First-principles data

YSe2S [Cmcm]
functional: r²SCAN+rVV10
plasma frequency along b: 0.31 eV
plasma frequency along c: 8.73 eV
highest plasma frequency of any direction: 8.73 eV

monoclinic tantalum trisulphide (TaS3) [C2/m]
functional: r²SCAN+rVV10
plasma frequency along b: 3.43 eV
plasma frequency along c: 0.70 eV
highest plasma frequency of any direction: 3.43 eV

monoclinic zirconium tantalum sulfide ZrTa2S6 [C2/m]
functional: r²SCAN+rVV10
plasma frequency along b: 4.73 eV
plasma frequency along c: 2.84 eV
highest plasma frequency of any direction: 4.73 eV

CaHf3S6 [R-3]
functional: r²SCAN+rVV10
plasma frequency along b: 4.17 eV
plasma frequency along c: 0.45 eV
highest plasma frequency of any direction: 4.17 eV

Hf2Te3 [R3m]
functional: r²SCAN+rVV10
plasma frequency along b: 1.92 eV
plasma frequency along c: 0.17 eV
highest plasma frequency of any direction: 1.92 eV

tetragonal FMoO2 [P4/mmm]
functional: r²SCAN+rVV10
plasma frequency along b: 5.49 eV
plasma frequency along c: 0.22 eV
highest plasma frequency of any direction: 5.49 eV

NaMg2Bi2 [C2/m]
functional: r²SCAN+rVV10
plasma frequency along b: 7.00 eV
plasma frequency along c: 0.50 eV
highest plasma frequency of any direction: 7.00 eV

hexagonal sodium tungsten telluride NaW3Te3 [P63/m]
functional: r²SCAN+rVV10
plasma frequency along b: 0.20 eV
plasma frequency along c: 2.99 eV
highest plasma frequency: 2.99 eV
ratio of the highest to the middle plasma frequency: 10